Computed values

rev-vdW-DF2 gives MgCoO2 [P4/mmm] (remark: not the ground state) a density of states within about 0.4 eV of the Fermi level of 0.799 states/eV per atom, a spin polarisation near the Fermi level of -58.25 % and a largest spin moment on one atom of 1.981 μB.